NaLiH2 in P4/mmm, ε_biax = +2% in the (001) plane; PBEsol; calculated minimum direct band gap: 3.696 eV